Sc-Au-In compound ScAu2In, (110)-oriented slab, approx. thickness 7 Å, Ag instead of the outermost Au by DFT (PBEsol) => WF 4.28 eV
nitratine (nitrate of soda) (space group #167), Cl_O, with 16.7% chlorine by DFT (PBEsol) => mean distance between the dopant and the closest atom 2.542 angstrom, change in cell volume per atom 26.92 %
C40 NbSi2 (space group P6222), (0001) surface, 4.4 Å film by revPBE (remark: doubtful: it includes the strain energy of another functional's geometry) => specific surface energy 2.00 J/m2
Hf2GeSiO8 (space group I-4), neutral O vacancy (next to 1 Si), 24-atom cell, from the pure elements by SCAN (remark: doubtful: it includes the strain energy of another functional's geometry) => E_form 6.45 eV
manganese thiochromite (MnCr2S4) (space group #141) by DFT (PBE) (remark: doubtful: the moment doesn't fit the electron count, so bands are partly filled on this k-mesh) => calculated E_LUMO − E_HOMO 0.000 eV
(10-10) D019 MoCo3 surface, 4.4 Å thick film by DFT (PBE) => density of states N(E) averaged over approximately EF ± 0.2 eV 1.201 states/eV per atom, spin polarization near the Fermi level -43.50 %, max. atomic spin moment ms 1.525 μB
lithium hafnium molybdenum oxide (Li2HfMoO6) (space group #146), vanadium at the molybdenum position, on 1 of 4 sublattice sites by DFT (PBE) => calculated largest gap near EF 2.317 eV, calculated E_LUMO − E_HOMO 0.000 eV
cerium rhodium phosphide (CeRh2P2) (space group #129), (100) slab, 8.2 Å thick film by WC => calculated band gap 0.00 eV
gallium aluminum nitride (GaAl5N6) (space group #157), (10-10) slab, 14.1 Å thick film by DFT (PBEsol) => ionization energy 5.92 eV
Cs2PtCl3F3 (space group Fmm2), neutral Pt vacancy, 36-atom cell, from the pure elements by r2SCAN meta-GGA (remark: doubtful: the cell's symmetry or starting geometry may have kept it from a lower structure) => E_form 5.64 eV
GaInO3 (space group R-3) by r2SCAN meta-GGA => polycrystalline shear modulus in the Voigt-Reuss-Hill approximation 80.87 GPa, aggregate Young's modulus Y (VRH) 214.0 GPa, elastic tensor component C11 344.9 GPa, elastic tensor component C12 168.7 GPa, elastic tensor component C13 126.6 GPa, elastic tensor component C33 296.7 GPa
SrPb3S2Se2 (space group R-3m), Ag substituting for Sr, 1 in 4 by PET-OMAD-S (machine-learned potential) => substitution energy 4.16 eV
TaSe2 (space group P63/mmc), sheet, 3 layers by PBE+D3(BJ) => cleaving energy 0.58 J/m2
C3 Hf3 N3 Ti1 Zr2 (space group #157) by SCAN => calculated band gap 0.00 eV
rock-salt KCl (space group Fm-3m), (001) surface, 18.7 Å film by PBE0@PBE => EA 0.60 eV [observed: KCl (Fm-3m): electron affinity 0.4 eV]
(111) CaF2-type nickel disilicide surface, 6.3 Å thick film by r2SCAN meta-GGA => density of states N(E) averaged over approximately EF ± 0.2 eV 0.424 states/eV per atom